compound	symmetry	case	method	remark	hole mass (harmonic mean over directions) [m_e]
orthorhombic MgScYO4	Aem2	pressure: 3 GPa	PBE	doubtful	1.275